Computed values

At the mBEEF level, trigonal RbK2I3 in P-3m1, no. 164 shows an energy of formation of -1.80 eV/atom.

At the HSE06 level, orthorhombic Sc5SbP4 in Immm, no. 71 shows an energy of formation of -1.55 eV/atom.

According to WC, tetragonal MgHf2Ti in P4/mmm, no. 123 has an energy of formation of 0.04 eV/atom.

According to MACE-MPA-0 (machine-learned potential), tetragonal HfTiAg2 in P4mm, no. 99 has an energy of formation of -0.09 eV/atom.